Cs4Pb2Cl4IBr3 in Amm2
functional: LAK
remark: doubtful: it includes the strain energy of another functional's geometry
mixing energy relative to Cs2PbCl2Br2 and Cs2PbCl2I2 in the I4/mmm structure: 2.425 meV/atom